DFT results

| formula | symmetry | case | method | spread of the adsorption energy of O over BEEF-vdW's ensemble [eV] |
|---|---|---|---|---|
| trigonal FeCoGa | P-3m1 | (0001) surface plane | the study of adsorption in BEEF-vdW (on RPBE's structures) | 0.22 |
| orthorhombic YMnB | Cmcm | (0 1 0) surface plane, slab: large | the study of adsorption in BEEF-vdW (on RPBE's structures) | 0.44 |
| Fe2Co21B6 | Fm-3m | (111) surface | the study of adsorption in BEEF-vdW (on RPBE's structures) | 0.21 |
| tetragonal Ti4TaN4 | I4/m | (0 0 1) surface plane | the study of adsorption in BEEF-vdW (on RPBE's structures) | 0.38 |